With rev-vdW-DF2, we obtain for HCOOH* → CHOH* + O* on Rh(211) precovered with 2.8 CH2CHCH2/nm² (periodic surface cell of 1.07 square nanometres) (remark: not checked against measurements; the layer rearranges into a higher form than its reference, and a lower one may exist) a reaction energy (each species adsorbed separately) of 0.22 eV.